Computed values

| formula | space group | method | result |
|---|---|---|---|
| Ca2Ir2Zn3Sn | Cm | r2SCAN | ε2^inter(3 eV) 9.6; ε2^inter(5 eV) 4.7 |
| AgF₆Ge | C2/m, monoclinic | r²SCAN+rVV10 | energy separation to the next valence band of the same spin 0.45 eV |
| tricobalt boride | Pnma, orthorhombic | r2SCAN | Re(ε) at 633 nm -5.5; imaginary part of the dielectric function at 633 nm 26 |
| yttrium manganese telluride (YMnTe₃) | P2₁/m, monoclinic | r²SCAN+rVV10 | barycentre of the filled part of the Te 5p band referenced to the Fermi energy -2.76 eV |
| lanthanum rhodium platinum germanide (La₃Rh₂Pt₂Ge₄) | Immm, orthorhombic | r2SCAN | 5d-projected electron count per La site in the occupied bands 2.0; barycentre of the filled part of the La 5d band referenced to the Fermi energy -2.74 eV; 4f-projected electron count per La site in the occupied bands 0.2; barycentre of the filled part of the La 4f band referenced to the Fermi energy -2.00 eV; 4d-projected electron count per Rh site in the occupied bands 8.3; barycentre of the filled part of the Rh 4d band referenced to the Fermi energy -2.97 eV |
| lanthanum zirconium tantalum nitride (La₃Zr₂TaN₆) | C2/m, monoclinic | r2SCAN | 450 nm reflectance 13 %; 550 nm reflectance 27 %; 633 nm reflectance 69 %; 650 nm reflectance 71 % |
| YMg₁₁Ag intermetallic | C2/m, monoclinic | r2SCAN | Fermi-level DOS projected onto Y 4d orbitals (per eV per Y atom) 1.36; Fermi-level DOS projected onto Ag 4d orbitals (per eV per Ag atom) 0.024 |
| scandium phosphide (Sc₅P₃) | P6₃/mcm, hexagonal | r2SCAN | Fermi-level DOS projected onto Sc 3d orbitals (per eV per Sc atom) 0.92; Fermi-level DOS projected onto P 3p orbitals (per eV per P atom) 0.062 |
| Co₅Al intermetallic | Cmmm, orthorhombic | r2SCAN | ε2^inter(3 eV) 13; ε2^inter(5 eV) 5.3 |
| AgF₆Ni₃O₂ | P-3m1, trigonal | r²SCAN+U | calculated E_CBM − E_VBM in the gapped spin channel 3.21 eV |
| magnesium cobalt aluminum oxide (Mg₁₄CoAlO₁₆) | Pmmm, orthorhombic | r²SCAN+U | minimum aluminum–oxygen bond distance d_min 1.84 Å; minimum magnesium–oxygen bond distance d_min 2.00 Å; minimum cobalt–oxygen bond distance d_min 2.10 Å |
| lead sesquioxide | P2₁/c, monoclinic | r²SCAN shifted to the HSE06 gap | n∞ 2.46; clamped-ion dielectric permittivity ε(∞) 6.04; RI at 589 nm 2.73; Δn (long-wavelength limit) 0.056; birefringence at 589 nm 0.070; energy at which direct absorption first reaches 1 per micrometre 2.22 eV |
| silver copper manganese sulfide (AgCu₂MnS₄) | I-42m, tetragonal | r2SCAN | average net Bader charge per Ag atom 0.49 e; average net Bader charge per Cu atom 0.65 e; average net Bader charge per Mn atom 1.22 e; average net Bader charge per S atom -0.75 e |
| Sr₃Pt₈In intermetallic | R3m, rhombohedral | r2SCAN | E_form -0.83 eV/atom |
| radium lanthanum tantalum oxide (Ra₂LaTaO₆) | C2/m, monoclinic | r2SCAN | average net Bader charge per Ra atom 1.62 e; average net Bader charge per La atom 2.10 e; average net Bader charge per Ta atom 3.00 e; average net Bader charge per O atom -1.39 e |
| calcium magnesium iodide (CaMg₂I₆) | C2/m, monoclinic | r²SCAN+rVV10 | E_form -1.42 eV/atom |
| Ba3AgBi6Se13 | P21/m | r²SCAN+rVV10 | average volume per atom 29.2 Å³/atom |
| Pd₃Ga intermetallic | P4/mbm, tetragonal | r2SCAN | L* 80; a* (CIELAB colour) 0.00; CIELAB b* 3; CIELAB chroma C* 3 |
| C₁₅H₁₉AuClN₃O | P-1, triclinic | r²SCAN+rVV10 | oxygen electric field gradient (Vzz) -16.1 ×10²¹ V/m²; ηQ(O) 0.95; magnitude of the O quadrupole coupling constant 9.95 MHz; highest pure quadrupole resonance frequency of oxygen 2.65 MHz; chlorine electric field gradient (Vzz) 15.3 ×10²¹ V/m²; ηQ(Cl) 0.05 |
| Ba₁₁Sr₃ intermetallic | Immm, orthorhombic | r2SCAN | (ρλ)_max (worst transport axis) 115 ×10⁻¹⁶ Ω m²; current spin polarisation P 13 % |
| K₂O₉Si₃Th | P6₃/m, hexagonal | r2SCAN | 3p-projected electron count per Si site in the occupied bands 0.9; DOS-weighted average of E − E_VBM over occupied Si 3p states -3.94 eV; 2p-projected electron count per O site in the occupied bands 5.1; DOS-weighted average of E − E_VBM over occupied O 2p states -2.16 eV |
| ordered Cs₀.₂₅K₀.₅Li₀.₂₅Br | Cmcm, orthorhombic | r²SCAN+rVV10 shifted to the HSE06 gap | index of refraction for a-polarized light (589 nm) 1.66; refractive index for 589 nm light polarised parallel to the b-axis 1.66; real part of the refractive index for E ∥ c at 589 nm 1.65 |
| barium magnesium zirconium oxide (BaMg₂Zr₂O₇) | I4/mmm, tetragonal | r2SCAN | E_form -3.36 eV/atom |
| BaZn₃Al₂ intermetallic | Cmcm, orthorhombic | r2SCAN | average atomic basin volume of barium from Bader analysis 27.2 Å^3; average atomic basin volume of zinc from Bader analysis 22.0 Å^3; average atomic basin volume of aluminum from Bader analysis 14.9 Å^3 |
| ordered BaAu₃Ga₀.₅Al₀.₅ | C2/m, monoclinic | r2SCAN | unscreened plasma frequency 3.80 eV; RMS Fermi velocity 6.35 ×10⁵ m/s; λ × ρ0 22.6 ×10⁻¹⁶ Ω m²; minimum unscreened plasma frequency 3.55 eV; plasma frequency along the direction where it is highest 4.01 eV; ρ × λ (best axis) 20.5 ×10⁻¹⁶ Ω m² |
| La₄O₄Se₅Ti₂ | Cmc2₁, orthorhombic | r2SCAN | E above hull 0.0 meV atom⁻¹; E_coh per atom 6.08 eV/atom; volumetric mass density 5.94 g/cc |
| lithium europium fluoride (LiEuF₃) | Pm-3m, cubic | r2SCAN | E above hull 36 meV atom⁻¹; E_coh per atom 4.97 eV/atom; volumetric mass density 6.43 g/cc |
| lithium magnesium palladium oxide (Li₂MgPd₃O₈) | R-3m, rhombohedral | r2SCAN | 4d-projected electron count per Pd site in the occupied bands 7.9; DOS-weighted average of E − E_VBM over occupied Pd 4d states -3.74 eV; 2p-projected electron count per O site in the occupied bands 5.0; DOS-weighted average of E − E_VBM over occupied O 2p states -2.94 eV |
| LaPdSn₄ intermetallic | Cmcm, orthorhombic | r2SCAN | average atomic basin volume of lanthanum from Bader analysis 24.2 Å^3; average atomic basin volume of palladium from Bader analysis 21.4 Å^3; average atomic basin volume of tin from Bader analysis 27.3 Å^3 |
| ordered Ba₃PI₁.₅Br₀.₅ | C2/m, monoclinic | r²SCAN+rVV10 | average volume per atom 38.9 Å³/atom |
| C₁₉H₁₂CoN₄O₄ | Cc, monoclinic | r²SCAN+rVV10 | cobalt site moment 2.52 μB |
| ZrTiPt intermetallic | Amm2, orthorhombic | r2SCAN | N(EF) with SOC 0.89 per eV per atom; cohesive energy with SOC 5.89 eV/atom |